DFT results

PBE run on NbMo in Cmmm, no. 65, +3% biaxial strain in (100), no Poisson relaxation finished: density of states within about 0.2 eV of the Fermi level = 0.736 states/eV per atom, mean Fermi velocity = 6.571 10⁵ m/s, energy relative to the unstrained cell = 44.71 meV/atom, mean in-plane stress, positive in tension = 13.02 GPa
PBEsol run on CaCu5-type LaNi5 in P6/mmm, -0.8% biaxial strain in the (0001) plane finished: net moment = 0.2 μB/atom
PBEsol run on RuCo3GeSi3 in R3, no. 146, (0001)-plane biaxial strain: +1.5% finished: net moment = 0.1 μB/atom
rSCAN run on HfNbO4 in Pc finished: density of states within about 0.4 eV of the Fermi level = 0.411 states/eV per atom
LDA+U run on MnPbO4 in Cmmm, no. 65 finished: net moment = 0.5 μB/atom
PBEsol run on ZrTaCu2 in P4mm finished: volume = 16 Å³/atom
LDA run on LaY in P-6m2, at 2 GPa finished: lowest optical phonon at the zone centre (negative if imaginary) = 47.97 cm⁻¹
PBE run on barium monosulfide (BaS) in P63/mmc, no. 194, ε_[1-100] = +1.6%, uniaxial finished: calculated smallest direct gap = 2.321 eV; vs lab value: unstrained BaS (NaCl structure, Fm-3m): smallest direct gap 3.94 eV (2 K, at X)
SCAN run on SnPbSTe in Pmn21, no. 31 (remark: doubtful: it includes the strain energy of another functional's geometry) finished: energy of formation = -0.4 eV/atom
PW91 run on PdSb2 in Pa-3 finished: density of states within about 0.4 eV of the Fermi level = 0.380 states/eV per atom
PBEsol run on SrSnHf2O6 in Pmm2, no. 25 finished: hole mass (harmonic mean over directions) = 0.711 m_e
MACE-MPA-0 (machine-learned potential) run on Mg2PCl in R3m finished: elastic constant C44 = 6.52 GPa, Poisson's ratio (Hill average) = 0.372, longitudinal speed of sound in a polycrystal = 4.737 km/s, transverse speed of sound in a polycrystal = 2.138 km/s, elastic Debye temperature = 244.2 K